Simulation summary

[harmonic transition-state theory on optB88-vdW//rev-vdW-DF2] Mo(CH₃C(O)CC(CH₃)O)(acac)(ads) → Mo(acac)(ads) + CH₃C(O)CC(CH₃)O(ads) on Mo(110), acac: acetylacetonate (remark: the same calculation in rev-vdW-DF2 missed its lab check on barriers; the barrier may be too low, as DFT didn't follow the whole path; the barrier may be far too high, as the path may not begin at the reactant's lowest pose; DFT didn't follow the whole path): log10 of the forward rate constant in s⁻¹ (200 °C) = -3.9, log10 of the forward rate constant in s⁻¹ (300 °C) = -0.9, log10 of the forward rate constant in s⁻¹ (400 °C) = 1.3, log10 of the backward rate constant in s⁻¹ (300 °C, per site at unit coverages) = 0.1
[harmonic transition-state theory on r2SCAN+rVV10//rev-vdW-DF2] reaction Ru(chd)(CO)3* → Ru(cyclo[CH2CHCHCHCHCH])(CO)3* + H* on Ru(10-11), chd: 1,3-cyclohexadiene (remark: the same calculation in rev-vdW-DF2 missed its lab check on barriers): log10 of the forward rate constant in s⁻¹ (200 °C) = 10.9, log10 of the forward rate constant in s⁻¹ (300 °C) = 11.3, log10 of the forward rate constant in s⁻¹ (400 °C) = 11.5, log10 of the backward rate constant in s⁻¹ (300 °C, per site at unit coverages) = 5.4, log10 of the reaction probability per collision from the gas (300 °C) = 0.0
[harmonic transition-state theory on r2SCAN+rVV10//rev-vdW-DF2] surface reaction SiH₃CH₃(ads) → SiH₂CH₃(ads) + H(ads) on ScSi(010) with mixed Sc/Si termination (c < a < b) (remark: the same calculation in rev-vdW-DF2 missed its lab check on barriers): log10 of the forward rate constant in s⁻¹ (200 °C) = 11.0, log10 of the forward rate constant in s⁻¹ (300 °C) = 11.3, log10 of the forward rate constant in s⁻¹ (400 °C) = 11.6, log10 of the reaction probability per collision from the gas (300 °C) = 0.0
[harmonic transition-state theory on optB88-vdW//rev-vdW-DF2] reaction Hdmap* → dmap* + H* on Ni/Si-terminated NiSi(111), Hdmap: 1-dimethylamino-2-propanol, dmap: 1-dimethylamino-2-propoxide (remark: the same calculation in rev-vdW-DF2 missed its lab check on barriers): log10 of the forward rate constant in s⁻¹ (200 °C) = 8.9, log10 of the forward rate constant in s⁻¹ (300 °C) = 9.4, log10 of the forward rate constant in s⁻¹ (400 °C) = 9.7, log10 of the backward rate constant in s⁻¹ (300 °C, per site at unit coverages) = -3.4, log10 of the reaction probability per collision from the gas (300 °C) = 0.0